{"formula": "cubic perovskite CaRbH3", "xc": "the Wannier-Mott model (on r²SCAN's masses and permittivity)", "Wannier–Mott exciton Rydberg energy Ry* [eV]": 0.584, "effective Bohr radius of the Mott-Wannier exciton [angstrom]": 4.1}
{"formula": "UV2O6", "sg": "P-31m", "xc": "r²SCAN+U", "maximum magnetic moment on an individual atom [μB]": 1.39, "saturation magnetisation μ_0M_s [T]": 0.45, "energy change from FM to the most stable non-FM ordering [meV per magnetic atom]": 5}
{"formula": "Li3FeF6", "sg": "R3", "xc": "r²SCAN+U", "polar well depth [meV per atom]": 8.2, "polarisation switching energy barrier Eb [meV per atom]": 24.4}
{"formula": "NbPbS2", "sg": "P63/mmc, hexagonal", "xc": "GGA-PBEsol", "PBEsol orientation-averaged coefficient of linear thermal expansion α at 300 K in the full quasiharmonic approximation [ppm/°C]": 9.6, "fraction of the positive thermal expansion canceled by negative-Grüneisen modes at 300 K (PBEsol) [%]": 0.0}